Simulation summary

compound & symmetry & case & method & remark & result & experimental value \\
\hline
O$_2$ on Cl-precovered Rh(111) (6.0 Cl/nm²) & - & slab cell with a surface area of 1.01 nm² & rev-vdW-DF2 & this method missed its lab check on clean surfaces & E$_{ads}$ (negative if bound) -1.28 eV & - \\
SiCl$_3$CH$_3$/RhSi(011) (MnP-type, Si-terminated, axes b < a < c) & - & - & r2SCAN+rVV10//rev-vdW-DF2 & the same calculation in rev-vdW-DF2 missed its lab check on binding energies & harmonic Gibbs free energy of adsorption at 10 Pa and 200 °C 0.67 eV; harmonic Gibbs free energy of adsorption at 10 Pa and 300 °C 0.91 eV; harmonic Gibbs free energy of adsorption at 10 Pa and 400 °C 1.14 eV & - \\
SiGe (space group F-43m) doped with P to 1.5×10²¹ cm⁻³ (6.25% substitution of Si) & - & periodically doped ordered alloy, neutral impurities, r2SCAN cell parameters from before doping, excluding SOC & LAK on r2SCAN geometries & not checked against measurements & host-core-aligned shift of the valence band maximum (VBM) with doping -0.110 eV; valence-band-edge spectral weight after doping 97 %; proportion of the VBM wavefunction residing on P 2.7 %; shift of the conduction band minimum on doping, referenced to the host atomic cores -0.102 eV; spectral weight retained by the conduction band edge 95 %; P share of the CB edge 7.4 % & - \\
amorphous SiO$_2$ film surface with an areal OH density of 4.1/nm² & - & reaction O-H* + SiMe3(NEt2) → O-SiMe3* + HNEt2 (SiMe3(NEt2) = (diethylamino)trimethylsilane), in-plane cell area 1.45 nm² & ωB97M-V//r2SCAN+rVV10 & r2SCAN+rVV10 missed its lab check on barriers; one patch of a glass that a learned potential made; the adsorbed and transition states count from slightly different forms of the surface; the reference surface relaxed to a lower form; the slab has a lower form & reaction barrier from the adsorbed state 0.33 eV & - \\
electron-induced loss of a singly charged fluorine cation from gas-phase CoF$_3$ leaving neutral CoF$_2$ and 2 free electrons & - & - & r2SCAN-D4//ωB97X-D3(BJ) & not checked against measurements & thermochemical onset at 0 K 21.20 eV & - \\
gaseous GaClBr & - & name: bromochlorogallium & ωB97M-V without VV10//ωB97X-D3(BJ) & - & dipole moment μ 1.75 D & - \\
Mo(110) surface with an adatom & - & reaction Mo(CO)* + CO(g) → Mo(CO)2* at the added Mo atom (originally bonded to 4 Mo), 1.75 nm² slab cell & r2SCAN+rVV10 & not checked against measurements; a state may be metastable & reaction energy ΔE for taking up the ligand -2.75 eV & - \\
Cu$_2$O(100) with 5.6 bridging OH/nm² (model of native copper oxide) & - & reaction OH* + H2 → H* + H2O, 10 Pa gas pressure, 1.43 nm² cell & transition-state theory on optB88-vdW//r2SCAN+rVV10 & r2SCAN+rVV10 missed its lab check on barriers & Arrhenius activation energy for reaction from the adsorbed state (250 °C) 1.10 eV; log10 k$_{fwd}$ (k$_{fwd}$ in s⁻¹, adsorbed reactant) at 250 °C -0.1; lg(k$_{rev}$/s⁻¹), T = 250 °C 10.3; base-10 logarithm of the reactive sticking coefficient, 250 °C -12.3 & - \\
Na3Pt4Ge4 & I-43m & - & DFT-r2SCAN & - & cell parameter a 7.635 Å & a = 7.614 Å \\
Ag & Fm-3m & In on Ag's site & DFT-r2SCAN & the same calculation in PBEsol missed its lab check & trace of the relaxation volume tensor 4.1 Å3; dE_f/dε for biaxial strain in the (111) plane, tension positive -29 meV/%; strain coefficient of the formation energy for uniaxial stress along [100], tension positive -4 meV/% & - \\
Cl* adlayer on C54-TiSi$_2$(131) (Si/Ti termination, a < b < c) & - & slab cell with a surface area of 1.11 nm² & rev-vdW-DF2 & not checked against measurements & adsorbate formation energy averaged over the layer, 0.9 nm⁻², with the chemical potential set by Cl$_2$(g) -2.87 eV; adsorbate formation energy averaged over the layer, 3.6 nm⁻², with the chemical potential set by Cl$_2$(g) -2.66 eV; adsorbate formation energy averaged over the layer, 5.4 nm⁻², with the chemical potential set by Cl$_2$(g) -2.49 eV; adsorbate formation energy averaged over the layer, 9.0 nm⁻², with the chemical potential set by Cl$_2$(g) -2.06 eV; adsorbate formation energy averaged over the layer, 10.0 nm⁻², with the chemical potential set by Cl$_2$(g) -1.95 eV & - \\
Au(111) with 0.9 Br per nm² on its terrace & - & etch step *AuBr + *Br → AuBr2(g) (the Au is an adatom, and takes Br from the terrace), 1.16 nm² cell & transition-state theory on rev-vdW-DF2//r2SCAN+rVV10 & not checked against measurements; a higher saddle may lie on the way; the products lie above the transition state & log10 of the rate constant for crossing the barrier (in s⁻¹) at 25 °C 11.6; log10 of the rate constant for crossing the barrier (in s⁻¹) at 250 °C 11.9; log10 of the rate constant for crossing the barrier (in s⁻¹) at 600 °C 12.0 & - \\
t-phase (P42/nmc) HfO$_2$ with an uncompensated O-vacancy concentration of 1.56% of O sites & - & epitaxially constrained to the polar phase's 0% biaxially strained (111) plane, in its own most stable orientation, Hf$_{32}$O$_{63}$ cell & DFT-r2SCAN & not checked against measurements & one third of the trace of the optical dielectric tensor 4.88 & - \\
hydroxylated monoclinic ZrO$_2$(-111) with 4.5 bridging OH nm⁻² & - & reaction [C2H5O]* + Hf(NMe2)4 → NMe2* + [C2H5O]Hf(NMe2)3 (Hf(NMe2)4 = tetrakis(dimethylamido)hafnium) at a full inhibitor layer of ethanol (bound by EtOH + OH* → C2H5O* + H2O; 4.5 per nm²), less one molecule per cell,, 10 Pa gas pressure, 1.33 nm² cell & transition-state theory on HSE06-D3(BJ)//r2SCAN+rVV10 & not checked against measurements; a higher saddle may lie on the way; no saddle was found; the products lie above the transition state; with estimated vibrations & log10 of the net rate per site in s⁻¹ at 150 °C, for this reaction in the absence of competing ones -19.8; log10 of the net rate per site in s⁻¹ at 250 °C, for this reaction in the absence of competing ones -15.4; log10 of the net rate per site in s⁻¹ at 350 °C, for this reaction in the absence of competing ones -12.5 & - \\
gaseous Mo(NCMe)2 & - & name: bis(acetonitrile)molybdenum & ωB97M-V//ωB97X-D3(BJ) & not checked against measurements; spin-contaminated & adiabatic electron affinity 0.45 eV; negative-ion vertical detachment energy 1.50 eV & - \\
GeF$_3$–SiH$_3$ + H2O (aqueous Ge–Si cleavage, SiGe cluster model) & - & associative reaction in pure water with 3 more waters included explicitly & ωB97M-V/SMD//B3LYP-D4 & this method missed its lab check & complexation free energy at 25 °C (reactant complex minus separated reactants) 9.8 kJ mol⁻¹; relative Gibbs energy of the intermediate adduct (25 °C, separated reactants taken as zero) 9.8 kJ mol⁻¹; free energy of the second transition state (Ge–Si bond breaking and 2 hydrogen transfers) with respect to the isolated reactants at 25 °C 190.4 kJ mol⁻¹; ΔG(separated reactants → product complex) at 25 °C -2.0 kJ mol⁻¹ & - \\
COOH adsorbed on Si-terminated tetragonal MoSi2(112) & - & - & r2SCAN+rVV10//rev-vdW-DF2 & the same calculation in rev-vdW-DF2 missed its lab check & formation energy taking H$_2$O(g), CH$_4$(g) and H$_2$(g) as reference states 1.61 eV & - \\
Ru(0001) (clean surface) & - & RuO4 adsorbed on a full inhibitor layer of trichloro(propyl)silane (bound by Si(nPr)Cl3 → SiC3H7Cl* + 2 Cl*; 1.3 per nm²), less one molecule per cell,, in-plane cell area 1.57 nm² & transition-state theory on rev-vdW-DF2//r2SCAN+rVV10 & not checked against measurements; with estimated vibrations & Arrhenius parameter E$_a$ of molecular desorption at 250 °C 4.17 eV; lg(k$_{des}$/s⁻¹), molecular desorption, T = 150 °C -31.9; lg(k$_{des}$/s⁻¹), molecular desorption, T = 250 °C -22.4; lg(k$_{des}$/s⁻¹), molecular desorption, T = 350 °C -16.0 & - \\
gaseous In(vinyl) & - & name: vinylindium & ωB97X-D3(BJ) & - & zero-point vibrational energy 1.097 eV; lowest harmonic frequency 151 cm^-1; highest harmonic frequency 3151 cm^-1 & - \\
Ba:Hf$_{0.5}$Zr$_{0.5}$O$_2$ in the antipolar Pbca phase, 9.38 cation% Ba, with compensating V_O on 4.69% of O sites & - & no applied stress, one SQS realization with cell contents Zr$_{15}$Hf$_{14}$Ba$_3$O$_{61}$ & r2SCAN+rVV10 & not checked against measurements & theoretical energy band gap (counting any defect levels) 4.11 eV & - \\
ZnO (P63mc) with Lu on 6.25% of the Zn sites (2.6×10²¹ cm⁻³) & - & periodic array of neutral dopants, at the undoped r2SCAN lattice, no spin-orbit coupling & LAK on r2SCAN geometries & not checked against measurements & valence band edge shift due to doping (lowest split component) -0.593 eV; Bloch spectral weight of the lowest level of the split VBM 9 %; doping-induced shift of the second-lowest VBM-derived level -0.008 eV; spectral weight in the next-to-lowest level arising from valence band edge splitting 76 % & - \\
nitrided SiO2 on Si0.75Ge0.25(110) strained to Si & - & mean line of the regular Si atoms inside the amorphous SiO2 in a stack & r2SCAN ΔSCF on HSE06 geometries & one small model of the interface; the frozen core made Si's shifts 12% too large in test molecules; includes this model's interface dipole & Si 2p CLS vs. mean BE inside Si$_{0.75}$Ge$_{0.25}$ 4.04 eV & - \\
monoclinic hafnium oxide & - & Sn–vacancy complex (Sn$_{Hf}$–V$_{O}$), at the O site with 3 Hf neighbors (average distance 2.08 Å), spin moment 0 μB in the +2 charge state and 1 μB in the +1 charge state, with the +1 charge state in a metastable structure & DFT-HSE06 & one charge is never the lowest (negative U); the host also self-traps holes; such energies were too low in their lab check & vertical emission energy for radiative hole capture at charge state +1 1.80 eV; vertical photoionisation energy for hole release from charge state +2 4.93 eV & - \\
Zn on Al's site near the interface of amorphous Al2O3 on amorphous InGaZn4O7 & - & 5.2 Å into the amorphous Al2O3 from interface 1, at a site bonded to 4 O, Fermi level at the VBM of amorphous InGaZn4O7, against hcp Zn and fcc Al & DFT-r2SCAN & one site in one model; not checked against measurements & E$_f$ (q = 0) 5.59 eV; E$_f$ (q = -1) 5.75 eV & - \\
Ga/Sb co-substituted rutile TiO$_2$ (2 Ga and 2 Sb per 8 f.u., each replacing one Ti) & - & lowest arrangement found, stress-free, space group Cmmm, the ideal rutile cell's axes a ≤ b, single domain at 0 K and fixed strain & DFT-PBEsol & the same calculation in r2SCAN+rVV10 missed its lab check; undoped rutile TiO2 comes out much too soft & lowest principal static dielectric constant 22.8; intermediate principal static dielectric constant 32.1; largest eigenvalue of the static dielectric tensor 119 & - \\
a free-standing (100) film of 6 cation layers cut from θ (C2/m) Al2O3 & - & indexed on a 11.8 × 2.9 × 5.6 Å cell, bare & r2SCAN on r2SCAN+rVV10 geometries & not checked against measurements & surface formation energy (mean of both faces) 0.80 J/m^2; energy relative to the bulk α (corundum, R-3c) phase 189.6 meV per cation; energy of the crystal that it was cut from relative to the bulk α (corundum, R-3c) phase 54.6 meV per cation; absolute vacuum-level difference between the two surfaces 0.00 eV & - \\
elementary step CH$_2$C(O)CHCCH* → CH$_2$CCHCCH* + O* at the Al/Ir-terminated (110) surface of IrAl & - & - & optB88-vdW//rev-vdW-DF2 & not checked against measurements & Δ$_r$E for separately adsorbed species 0.21 eV & - \\
gaseous WF5 & - & name: tungsten pentafluoride & CCSD(T)//ωB97X-D3(BJ) & not checked against measurements & first vertical ionization energy 9.54 eV; AIE 9.11 eV; EA_vert 1.67 eV; adiabatic electron affinity 2.39 eV; negative-ion vertical detachment energy 3.21 eV & - \\
ZnO (zinc oxide) & - & Co in an interstitial position & DD-RSH-CAM & this charge state isn't settled & distance between Co and its nearest neighbor O in the +3 charge state 1.76 Å; distance between Co and its nearest neighbor O in the +2 charge state 2.02 Å & - \\
gas-phase reaction GaH2(OEt) → GaH2(OH) + C2H4 & - & - & transition-state theory on ωB97M(2)//PBE0-D3(BJ) & not checked against measurements & log10(k∞/s⁻¹) at 200 °C -16.0; log10(k∞/s⁻¹) at 300 °C -10.8; log10(k∞/s⁻¹) at 400 °C -7.2 & - \\
the gas-phase ion-pair formation e⁻ + AlHF → AlF⁺ + H⁻ + e⁻ & - & - & ωB97M-V//ωB97X-D3(BJ) & not checked against measurements & thermochemical onset at 0 K 10.22 eV & - \\
gaseous Sc(NH2) & - & name: amidoscandium & r2SCAN-D4//ωB97X-D3(BJ) & not checked against measurements & AIE 5.87 eV; EA_vert 0.42 eV; adiabatic electron affinity 0.49 eV; negative-ion vertical detachment energy 0.60 eV & - \\